Calculated properties

crystal & symmetry & system & theory & remark & result & observed \\
\hline
CdCl2 & R-3m & -0.75% uniaxial deformation along [1-100] & LDA & - & E_strain 0.199 meV/atom; uniaxial stress (tension positive) -0.371 GPa & - \\
1T-SnSe2 & - & -1.2% (0001) biaxial strain & revPBE+D3(BJ) & without LO-TO splitting & ω_max(Γ) 253 cm^-1 & - \\
hexagonal-diamond Ge & P6_3/mmc & - & rev-vdW-DF2 & - & minimum optical phonon frequency ω_min at the Γ point (imaginary modes negative) 45.92 cm^-1 & - \\
V2S3Te & Imm2 & - & LDA & doubtful: it includes the strain energy of another functional's geometry & E_form -1.0 eV atom⁻¹ & - \\
Pd2GeSi & P4/mmm & - & PBE & - & minimum optical phonon frequency ω_min at the Γ point (imaginary modes negative) 13.61 cm^-1 & - \\
GaAs & - & - & GW (G0W0 from PBE) & - & calculated band gap 1.0 eV & band gap = 1.43 eV (bulk) \\
FeNiB2 & Amm2 & +1% uniaxial deformation along [010] & r2SCAN & - & density of states within about 0.2 eV of the Fermi energy 0.263 states/eV per atom; average electron speed at the Fermi level 4.609 10⁵ m/s; spin polarization near EF 17.50 %; largest on-site spin moment 1.487 μ_B & - \\
RuIr2NbO8 & Cmm2 & +1% (001) biaxial strain & optB88-vdW & - & density of states within about 0.4 eV of the Fermi energy 0.432 states/eV per atom & - \\
MgZnSe2 & P3m1 & +1% uniaxial strain along [1-100] & HSE06+SOC & - & calculated band gap 2.5 eV & - \\
CsF & F-43m & - & PBEsol & - & shear sound speed (polycrystalline) 0.772 km s⁻¹; ΘD (elastic) 80.42 K & CsF (Fm-3m): Debye temperature = 245 K \\
W4CoNi & R-3m & - & PBEsol & - & E_form 0.8 eV atom⁻¹ & - \\
ordered Zr0.25Ti1.75N & Cm & -2% (001) biaxial strain & PW91 & - & volume per atom 13 Å3/atom & - \\
La2TiFeO6 & P4/mmm & - & PET-OMat-S (machine-learned potential) & - & minimum optical phonon frequency ω_min at the Γ point (imaginary modes negative) -74.37 cm^-1 & - \\
Cu2Te & F-43m & - & PBE & - & ρ_calc 7.571 g/cc; average nearest-neighbor distance ⟨dNN⟩ 2.628 angstrom; a-axis lattice constant 6.068 angstrom; average distance from the Te site to its 4 nearest neighbors 2.628 angstrom & Cu2Te (hexagonal, P6/mmm): density = 7.27 g/cm³ \\
SnGe3Te4 & Pm & - & SevenNet-l3i5 (machine-learned potential) & doubtful: it includes the strain energy of another functional's geometry & E_form -0.1 eV atom⁻¹ & - \\
MnFe2Co & C2/m & -1.2% uniaxial deformation along [100] & MEAM (force field) & - & E_strain 1.228 meV/atom; uniaxial stress (tension positive) -2.768 GPa & - \\